First-principles data

| compound | space group | theory | result |
|---|---|---|---|
| orthorhombic CdCuCsSe<sub>2</sub> | Cmme | r2SCAN | electron effective mass m* 0.29 m0 |
| tetragonal InCuNi<sub>2</sub> | P4/mmm | HSE03 | electronic DOS in a window of about ±0.2 eV centered on the Fermi energy 0.252 states/eV per atom; average v<sub>F</sub> 6.251 10⁵ m/s |